Computed values

r2SCAN meta-GGA gives W_Cr in CrMnRh4Al2 (space group P4/mmm, no. 123) (substitution level 1/4) an a-axis length of 4.259 angstrom, a c lattice constant of 6.035 angstrom, an average bond length at the dopant site (8 nearest neighbors) of 2.576 angstrom and a volume change per atom of 1.358 %.
HSE06 hybrid DFT predicts that LaCsSeTe (space group R3m) has an a-axis length of 4.610 angstrom, a c lattice constant of 25.95 angstrom, a crystallographic density D_x of 4.990 g/cm3, a nearest-neighbor distance averaged over all atoms of 3.269 angstrom and a Se–neighbour distance averaged over the 3 closest atoms of 3.059 angstrom.
r2SCAN meta-GGA predicts that Cu_Mg (site 3 of 3) in Mg2Pt3Al (space group Cmmm, no. 65) (substitution level 1/12) has an a-axis length of 4.116 angstrom, a unit-cell edge length b of 12.35 angstrom, a c lattice constant of 7.043 angstrom, an average bond length at the dopant site (12 nearest neighbors) of 2.793 angstrom and a volume change per atom of -0.906 %.
r²SCAN+D3(BJ) predicts that Se_Te in Hf3Te2 (space group I4/mmm, no. 139) (substitution level 1/10) has an a-axis length of 3.665 angstrom, a c lattice constant of 18.14 angstrom, an average bond length at the dopant site (5 nearest neighbors) of 2.756 angstrom and a volume change per atom of -1.116 %.
r2SCAN meta-GGA gives As substituting for P in Nb4InC2P (space group P-6m2) (1 in 4) an a-axis length of 3.256 angstrom, a c lattice constant of 12.97 angstrom, an average bond length at the dopant site (6 nearest neighbors) of 2.601 angstrom and a volume change per atom of 0.611 %.
DFT (PBEsol) gives perovskite KZnF3 (space group Pm-3m) an a-axis length of 4.058 angstrom. Experiment gives it a = 4.05 Å.
r2SCAN meta-GGA predicts that P_As (site 4 of 6) in BaAs2 (space group Pc, no. 7) (substitution level 1/24) has an a-axis length of 6.626 angstrom, a unit-cell edge length b of 12.71 angstrom, a c lattice constant of 8.138 angstrom, an average bond length at the dopant site (2 nearest neighbors) of 2.344 angstrom and a volume change per atom of -0.327 %.
HSE06 hybrid DFT gives Cd7STe6 (space group R3m, no. 160) an a-axis length of 4.574 angstrom and a c lattice constant of 78.47 angstrom.
r2SCAN meta-GGA gives As_Si in monoclinic Pt3Si (substitution level 1/8) an a-axis length of 7.710 angstrom, a unit-cell edge length b of 7.868 angstrom, a c lattice constant of 5.401 angstrom, an average bond length at the dopant site (6 nearest neighbors) of 2.477 angstrom and a volume change per atom of 0.880 %.
r²SCAN+rVV10 gives Ta3WSTe7 (space group Cm, no. 8) (remark: doubtful: the cell's symmetry or starting geometry may have kept it from a lower structure) an a-axis length of 6.241 angstrom and a unit-cell edge length b of 3.602 angstrom.
r2SCAN meta-GGA gives PtAu7 (space group Fm-3m) an a-axis length of 8.195 angstrom.
r2SCAN meta-GGA predicts that GeSi13C2 (space group Cm, no. 8) has an a-axis length of 12.77 angstrom, a unit-cell edge length b of 7.313 angstrom and a c lattice constant of 6.384 angstrom.
HSE06 hybrid DFT predicts that BaHfSe3 (space group P-1, no. 2) has an a-axis length of 6.509 angstrom, a unit-cell edge length b of 7.228 angstrom, a c lattice constant of 7.233 angstrom, a crystallographic density D_x of 6.324 g/cm3, a nearest-neighbor distance averaged over all atoms of 2.783 angstrom and a separation of the closest pair of atoms of 2.652 angstrom.
r2SCAN meta-GGA gives LaAg2Zn2 (space group I4/mmm) an a-axis length of 4.331 angstrom, a c lattice constant of 11.09 angstrom, a crystallographic density D_x of 7.745 g/cm3, a nearest-neighbor distance averaged over all atoms of 2.724 angstrom and a separation of the closest pair of atoms of 2.510 angstrom.
r2SCAN meta-GGA predicts that Zr2AlC (space group R-3m, no. 166) has an a-axis length of 3.316 angstrom, a c lattice constant of 21.79 angstrom, a crystallographic density D_x of 5.315 g/cm3, a nearest-neighbor distance averaged over all atoms of 2.483 angstrom and a separation of the closest pair of atoms of 2.298 angstrom. Experimentally, Zr2AlC (P63/mmc) has a density of 5.3 g/cm³ (theoretical density from lattice parameters).
r2SCAN meta-GGA predicts that Au_Co in Ta2Co (space group I4/mcm, no. 140) (substitution level 1/8) has an a-axis length of 6.152 angstrom, a c lattice constant of 4.971 angstrom, an average bond length at the dopant site (10 nearest neighbors) of 2.683 angstrom and a volume change per atom of 2.532 %.
r2SCAN meta-GGA gives Sn_Ga (site 2 of 2) in MgScIr4Ga2 (space group P4/mmm, no. 123) (12.5% Sn-doped) an a-axis length of 4.363 angstrom, a c lattice constant of 6.180 angstrom, an average bond length at the dopant site (8 nearest neighbors) of 2.732 angstrom and a volume change per atom of 1.302 %.
HSE06 hybrid DFT gives TlFeBr3 (space group Pnma, no. 62) an a-axis length of 9.525 angstrom, a unit-cell edge length b of 4.034 angstrom, a c lattice constant of 15.27 angstrom, a crystallographic density D_x of 5.659 g/cm3, a nearest-neighbor distance averaged over all atoms of 2.739 angstrom and a separation of the closest pair of atoms of 2.530 angstrom.
r2SCAN meta-GGA predicts that RuPt4Pd (space group P4/mmm, no. 123) has an a-axis length of 2.748 angstrom and a c lattice constant of 11.84 angstrom.
r2SCAN meta-GGA gives B_C (next to 3 Hf and 3 Ti) in HfTi3C2Se2 (space group P3m1, no. 156) (substitution level 1/8) an a-axis length of 3.324 angstrom, a c lattice constant of 11.84 angstrom, an average bond length at the dopant site (6 nearest neighbors) of 2.270 angstrom and a volume change per atom of 0.660 %.
r2SCAN meta-GGA gives CsMgZn3P3 (space group Pmm2, no. 25) an a-axis length of 4.077 angstrom, a unit-cell edge length b of 4.177 angstrom, a c lattice constant of 10.45 angstrom, a crystallographic density D_x of 4.163 g/cm3, a nearest-neighbor distance averaged over all atoms of 2.598 angstrom and a P–neighbour distance averaged over the 4 closest atoms of 2.473 angstrom.
r2SCAN meta-GGA gives a 2D slab of Sc2Se3 (scandium sesquiselenide) an a-axis length of 3.878 angstrom and a thickness between the outermost atoms of 6.219 angstrom.
r2SCAN meta-GGA predicts that Zn-site B (site 2 of 2) in orthorhombic CdZn2Te3 (space group C2221) (1 in every 8 substituted) has an a-axis length of 6.256 angstrom, a unit-cell edge length b of 18.41 angstrom, a c lattice constant of 6.238 angstrom, an average bond length at the dopant site (4 nearest neighbors) of 2.406 angstrom and a volume change per atom of -2.351 %.
r2SCAN meta-GGA gives Ti5Ir3 (space group P4/mmm, no. 123) an a-axis length of 3.070 angstrom and a c lattice constant of 12.85 angstrom.